GGA-PBEsol predicts that 2H-ScCuO₂ (uniaxially strained by -1% along [0001]) has a strain energy E_s of 1.217 meV per atom and a uniaxial tensile stress (negative in compression) of -3.095 GPa. HISS predicts that cubic Ni₄Sn₅Ge₃ (P4̄3m, No. 215) (uniaxially strained by +1.6% along [001]) has a strain energy E_s of 1.985 meV per atom and a uniaxial tensile stress (negative in compression) of 2.218 GPa.